Simulation summary

[PBE] monoclinic Cu3PtSn4 in P2/m, No. 10: lowest optical phonon at the zone centre (negative if imaginary) = 40.94 cm⁻¹
[r2SCAN] antiperovskite BPbSc3: lowest optical phonon at the zone centre (negative if imaginary) = 108.4 cm⁻¹
[PET-OMat-S (machine-learned potential)] monoclinic ordered Zr0.5Ti0.5NiSi2 in Pm, No. 6: lowest optical phonon at the zone centre (negative if imaginary) = 117.0 cm⁻¹
[PBE+D3(BJ)] tetragonal zirconium silicon telluride (ZrSiTe) in P4/nmm, No. 129: lowest optical phonon at the zone centre (negative if imaginary) = 88.90 cm⁻¹
[SevenNet-l3i5+D3(BJ) (machine-learned potential)] monoclinic AsAuP2S7 in C2, No. 5: lowest optical phonon at the zone centre (negative if imaginary) = 42.82 cm⁻¹
[PBEsol] tetragonal Hf2O8PbSi in I-4m2, No. 119: lowest optical phonon at the zone centre (negative if imaginary) = -80.99 cm⁻¹, mean electronic relative permittivity = 4.899, long-wavelength refractive index (mean over directions) = 2.213, birefringence (extraordinary less ordinary index) = 0.238
[SevenNet-l3i5 (machine-learned potential)] Na3As-type trisodium antimonide, biaxially strained by +2.4% in the (11-20) plane: lowest optical phonon at the zone centre (negative if imaginary) = 38.77 cm⁻¹
[PBE] tetragonal AlNaSi in P4/nmm, No. 129: lowest optical phonon at the zone centre (negative if imaginary) = 100.2 cm⁻¹
[MACE-MPA-0 (machine-learned potential)] Li5SbO in F-43m: lowest optical phonon at the zone centre (negative if imaginary) = -50.71 cm⁻¹
[PBE+D3(BJ)] trigonal ordered In0.25Ga0.75Se0.75S0.25 in P3m1, No. 156: lowest optical phonon at the zone centre (negative if imaginary) = 20.50 cm⁻¹
[r2SCAN] cubic ordered Mg0.75Zn0.25O in Pm-3m, No. 221, under 20 GPa: lowest optical phonon at the zone centre (negative if imaginary) = 208.6 cm⁻¹, mean electronic relative permittivity = 3.326
[PET-MAD-S 1.6 (machine-learned potential)] rhombohedral ordered PbS0.5Se0.5 in R-3m, No. 166: lowest optical phonon at the zone centre (negative if imaginary) = 45.81 cm⁻¹
[MACE-MPA-0 (machine-learned potential)] ZnCr2O4 in Fd-3m, +2.4% biaxial strain in the (001) plane, other dimensions held (remark: not the ground state): lowest optical phonon at the zone centre (negative if imaginary) = 149.8 cm⁻¹
[SevenNet-l3i5 (machine-learned potential)] NbMnCo3Cu3 in P-4m2: lowest optical phonon at the zone centre (negative if imaginary) = 59.67 cm⁻¹
[MACE-MPA-0 (machine-learned potential)] TaSbS5 in I4mm: lowest optical phonon at the zone centre (negative if imaginary) = -75.02 cm⁻¹
[Stillinger-Weber (force field)] rhombohedral ordered Hg0.5Zn0.5S0.5Te0.5 in R3m, No. 160: lowest optical phonon at the zone centre (negative if imaginary) = 59.99 cm⁻¹
[MACE-MPA-0 (machine-learned potential)] cubic CoMnRuSi in F-43m, No. 216: lowest optical phonon at the zone centre (negative if imaginary) = 214.6 cm⁻¹
[MACE-MPA-0 (machine-learned potential)] tetragonal lithium scandium oxide (LiScO2) in P41212, No. 92: lowest optical phonon at the zone centre (negative if imaginary) = 35.13 cm⁻¹
[LDA] orthorhombic titanium monosilicide (TiSi) in Cmmm, No. 65, biaxially strained by +1.5% in the (001) plane: lowest optical phonon at the zone centre (negative if imaginary) = 128.3 cm⁻¹
[PET-OMAD-S (machine-learned potential)] monoclinic AlIn2N4Y in Pm, No. 6: lowest optical phonon at the zone centre (negative if imaginary) = 83.87 cm⁻¹
[PBEsol] FeSi-type ruthenium monosilicide in P213, No. 198, biaxially strained by +1.5% in the (001) plane: lowest optical phonon at the zone centre (negative if imaginary) = 159.3 cm⁻¹
[PET-MAD-S 1.6 (machine-learned potential)] Zn5S2Se2Te in R3m: lowest optical phonon at the zone centre (negative if imaginary) = 36.90 cm⁻¹
[GFN1-xTB (tight binding)] orthorhombic ordered Si0.5Sn0.5 in Pmma, No. 51, biaxially strained by +1.5% in the (001) plane: lowest optical phonon at the zone centre (negative if imaginary) = 18.62 cm⁻¹
[PBEsol] NiHf2 in Fm-3m: lowest optical phonon at the zone centre (negative if imaginary) = 151.0 cm⁻¹
[PBEsol] chalcopyrite magnesium silicon diphosphide in I-42d, No. 122, [001] axis strained uniaxially by -1.6%: lowest optical phonon at the zone centre (negative if imaginary) = 115.0 cm⁻¹
[SevenNet-0 (machine-learned potential)] VZn2Ge in P4/mmm (remark: doubtful: it relaxed to a cell whose proportions differ from the given one's by over 8%): lowest optical phonon at the zone centre (negative if imaginary) = 73.46 cm⁻¹
[PET-OMAD-S (machine-learned potential)] trigonal Cu3MgS2Se2 in P3m1, No. 156: lowest optical phonon at the zone centre (negative if imaginary) = -35.67 cm⁻¹
[PET-OMAD-S (machine-learned potential)] rhombohedral ordered Sn0.1Si0.4Ge0.5 in R3m, No. 160: lowest optical phonon at the zone centre (negative if imaginary) = 33.49 cm⁻¹
[MACE-MPA-0 (machine-learned potential)] trigonal I2KTl in P-3m1, No. 164: lowest optical phonon at the zone centre (negative if imaginary) = 29.59 cm⁻¹
[MACE-MPA-0 (machine-learned potential)] rock-salt titanium(IV) carbide in Fm-3m, No. 225, [001] axis strained uniaxially by +2%: lowest optical phonon at the zone centre (negative if imaginary) = 413.1 cm⁻¹
[PET-OMat-S (machine-learned potential)] rhombohedral C2CrTa in R-3m, No. 166: lowest optical phonon at the zone centre (negative if imaginary) = 23.17 cm⁻¹
[LDA] AlInO3 in R3c, -4.5% uniaxial strain along [11-20]: lowest optical phonon at the zone centre (negative if imaginary) = 150.7 cm⁻¹